Computed values

| compound | case | theory | remark | E_seg,min (from a substitutional site in bulk RuAl, negative if bound) [eV] |
|---|---|---|---|---|
| S substituting for Ru at the Σ3 (112)[1-10] symmetric tilt grain boundary in CsCl-type RuAl | one solute atom per 0.87 nm² | RPBE | not checked against measurements | -0.91 |